Formula	Space group	Case	Method	Remark	Result
trigonal GeSc4Te7	P-3m1, no. 164	biaxial ε∥ = +0.8%, (0001) plane	DFT (PBE)	-	directional harmonic mean hole mass ⟨1/mh*⟩⁻¹ 0.433 m_e
cubic Cs2HfF6	Fm-3m, no. 225	at p = 5 GPa	DFT (PBE)	doubtful	directional harmonic mean hole mass ⟨1/mh*⟩⁻¹ 6.095 m_e
orthorhombic ordered Ga0.5Al0.5P0.5As0.5	Pmm2, no. 25	under uniaxial strain of -0.8% in the [010] direction	rSCAN	-	directional harmonic mean hole mass ⟨1/mh*⟩⁻¹ 0.248 m_e; strain energy 0.580 meV atom⁻¹; σ_uniaxial (tensile > 0) -1.073 GPa
monoclinic YScGa4N6	Cm, no. 8	-	DFT (r2SCAN)	-	directional harmonic mean hole mass ⟨1/mh*⟩⁻¹ 1.408 m_e